First-principles data

Task: estimate the PBEsol result for LiScSeS (P6̄m2) (3 + 3 superlattice).
Answer: V/N 22 Å³/atom

Task: estimate the PBEsol result for In2GaAlAs2P2 (Cm) (2 + 2 superlattice).
Answer: V/N 24 Å³/atom

Task: estimate the EAM (force field) result for Co₆NiPd (Pmm2) (1 + 1 superlattice).
Answer: V/N 12 Å³/atom

Q: What does PBE give for ZrAlFe₄ (Pmma) (2 + 2 superlattice)?
A: The density of states within about 0.4 eV of the Fermi energy is 0.752 states/eV per atom, the spin polarisation in the vicinity of the Fermi level is -4.67 % and the largest on-site spin moment is 1.907 Bohr magnetons.